Within r2SCAN+rVV10, structurally rearranged NH2- and NH-functionalized amorphous Si3N4 that has adsorbed 5.2 HF molecules per square nanometer (1.16 nm² supercell) (remark: a rebuilt layer, which a real surface needn't reach; from a provisional projection; one patch of a glass that a learned potential made; the starting surface has a lower form) is found to have a mean pre-modification ICOHP of the unbroken back bonds to Si for a lifted surface N atom that binds 1 added H of -7.25 eV and an avg. intact N-Si back-bond ICOHP (after modification, lifted surface N bonded to 1 added H) of -8.68 eV.
initially bare Si(100), with buckled dimers (p(2×2)), after adsorbing 6.8 I per nm² (1.18 nm² cell) was studied in r2SCAN+rVV10 (remark: from a provisional projection), where its mean ICOHP of the intact Si–Si back bonds before modification, for surface Si bonded to 1 I of the added atoms equals -5.59 eV and its ICOHP_avg,after of retained Si–Si back bonds for surface Si coordinated by 1 added I equals -5.26 eV.